Calculated properties

Ge2BiGaTe5 [Cm]
functional: DFT (PBEsol)
remark: doubtful: differences from other cells or methods may come from unequal k-meshes, smearings or other settings
lowest optical phonon at the zone centre (negative if imaginary): -88.14 cm⁻¹

BaGaAlSe4 [P4/nbm], +1.5% equibiaxial strain in (001)
functional: DFT (r2SCAN)
lowest optical phonon at the zone centre (negative if imaginary): 35.29 cm⁻¹